{"compound": "KMoF4", "space_group": "P2_1/c", "method": "r²SCAN", "modulus of elasticity in shear [GPa]": 17, "Young's modulus (Y) [GPa]": 45}
{"compound": "Hf3P4", "space_group": "I-43d", "method": "r²SCAN", "modulus of elasticity in shear [GPa]": 81, "Young's modulus (Y) [GPa]": 204}
{"compound": "NiRhO3", "space_group": "R-3", "method": "r²SCAN", "modulus of elasticity in shear [GPa]": 84, "Young's modulus (Y) [GPa]": 224}
{"compound": "Tl2MoS4", "space_group": "Pnma", "method": "r2SCAN+rVV10", "modulus of elasticity in shear [GPa]": 8, "Young's modulus (Y) [GPa]": 22}
{"compound": "TlGa4Al3I16", "space_group": "P1", "method": "r²SCAN", "modulus of elasticity in shear [GPa]": 3, "Young's modulus (Y) [GPa]": 8}
{"compound": "MgGeSb2", "space_group": "I-42d", "method": "r²SCAN", "modulus of elasticity in shear [GPa]": 21, "Young's modulus (Y) [GPa]": 54}
{"compound": "W4IrC3", "space_group": "P-6m2", "method": "r²SCAN", "modulus of elasticity in shear [GPa]": 246, "Young's modulus (Y) [GPa]": 608}
{"compound": "NiCrO4", "space_group": "Cmcm", "method": "r²SCAN", "modulus of elasticity in shear [GPa]": 57, "Young's modulus (Y) [GPa]": 140}
{"compound": "HgS", "space_group": "Pnma", "method": "r2SCAN+D4", "modulus of elasticity in shear [GPa]": 11, "Young's modulus (Y) [GPa]": 28}
{"compound": "Ba3MgGeN4", "space_group": "Pnna", "method": "r²SCAN", "modulus of elasticity in shear [GPa]": 32, "Young's modulus (Y) [GPa]": 85}
{"compound": "GdMgRuB6", "space_group": "Pmma", "method": "r²SCAN", "modulus of elasticity in shear [GPa]": 174, "Young's modulus (Y) [GPa]": 406}
{"compound": "AgO", "space_group": "P42/m", "method": "r²SCAN", "modulus of elasticity in shear [GPa]": 16, "Young's modulus (Y) [GPa]": 46}
{"compound": "MnFeO3", "space_group": "P-1", "method": "r2SCAN+U", "modulus of elasticity in shear [GPa]": 85, "Young's modulus (Y) [GPa]": 222}
{"compound": "Li2Zr3N4", "space_group": "R-3m", "method": "r²SCAN", "modulus of elasticity in shear [GPa]": 133, "Young's modulus (Y) [GPa]": 320}
{"compound": "Mg6NbO8", "space_group": "Cmmm", "method": "r²SCAN", "modulus of elasticity in shear [GPa]": 89, "Young's modulus (Y) [GPa]": 226}
{"compound": "OsBe2", "space_group": "I4/mmm", "method": "r²SCAN", "modulus of elasticity in shear [GPa]": 47.4, "Young's modulus (Y) [GPa]": 132}